{"compound": "Sn2PtFe9", "space_group": "Cmmm", "method": "DFT (PBEsol)", "unit cell dimension a [angstrom]": 5.258, "unit cell dimension b [angstrom]": 15.78, "cell parameter along the c axis [angstrom]": 3.739, "ρ [g/cm^3]": 10.01, "⟨dNN⟩ [angstrom]": 2.597, "shortest center-to-vertex distance in the Pt coordination polyhedron [angstrom]": 2.607}
{"compound": "InGa3P4", "space_group": "Cm", "method": "DFT (PBEsol)", "unit cell dimension a [angstrom]": 13.01, "unit cell dimension b [angstrom]": 3.916, "cell parameter along the c axis [angstrom]": 6.802, "ρ [g/cm^3]": 4.359, "⟨dNN⟩ [angstrom]": 2.370, "β (conventional cell) [deg]": 99.92}